First-principles data

| Crystal | Symmetry | Method | Debye characteristic temperature from elastic data [K] |
|---|---|---|---|
| Ti2WCu | Fm-3m | PBEsol | 364.7 |